[r²SCAN] Sc4Ir2In5 in P2/m: reflectance (λ = 450 nm) = 48 %, reflectance (λ = 550 nm) = 54 %, reflectance (λ = 633 nm) = 57 %, reflectance (λ = 650 nm) = 58 %
[r²SCAN] YZrCu2Ga2 in P-6m2: reflectance (λ = 450 nm) = 44 %, reflectance (λ = 550 nm) = 44 %, reflectance (λ = 633 nm) = 47 %, reflectance (λ = 650 nm) = 47 %
[r²SCAN] Ru5Al4Sn in P4/mmm: reflectance (λ = 450 nm) = 44 %, reflectance (λ = 550 nm) = 34 %, reflectance (λ = 633 nm) = 27 %, reflectance (λ = 650 nm) = 28 %
[r²SCAN] La3NiZn in C2/m: reflectance (λ = 450 nm) = 63 %, reflectance (λ = 550 nm) = 64 %, reflectance (λ = 633 nm) = 63 %, reflectance (λ = 650 nm) = 63 %
[r²SCAN] Hf6WSb2 in P-62m: reflectance (λ = 450 nm) = 51 %, reflectance (λ = 550 nm) = 53 %, reflectance (λ = 633 nm) = 54 %, reflectance (λ = 650 nm) = 55 %
[r²SCAN] Hf4VFe5 in P4/mmm: reflectance (λ = 450 nm) = 48 %, reflectance (λ = 550 nm) = 51 %, reflectance (λ = 633 nm) = 52 %, reflectance (λ = 650 nm) = 52 %
[r²SCAN] Ba2Ga3Al in Cm: reflectance (λ = 450 nm) = 60 %, reflectance (λ = 550 nm) = 58 %, reflectance (λ = 633 nm) = 58 %, reflectance (λ = 650 nm) = 58 %
[r²SCAN] V3W in Immm: reflectance (λ = 450 nm) = 53 %, reflectance (λ = 550 nm) = 55 %, reflectance (λ = 633 nm) = 57 %, reflectance (λ = 650 nm) = 57 %